At the DFT (PBEsol) level, Au1 Cu3 O2(0001) surface in R-3m (11.6 Å film) shows a mean distance to the nearest neighbour of 1.876 Å, a distance between the film's outermost nuclei of 10.14 Å and a shortest distance between two atoms of 1.801 Å.

According to DFT (PBEsol), Al substituting for Si in LaLuSi2O7 in C2 (25% Al) has a net spin moment of the cell of 0.924 μB and a largest spin moment on one atom of 0.196 μB.

At the DFT (PBE) level, the Cl_S defect (5-fold site) in a sheet of S3 Sb4 Te3 (1 in 6) shows a substitution energy of -0.3 eV.

At the DFT (PBE) level, a film with its surfaces parallel to the (010) planes of Ca1 F2 (about 7 Å thick, with Cl for the outermost F) shows a calculated smallest direct gap of 5.743 eV.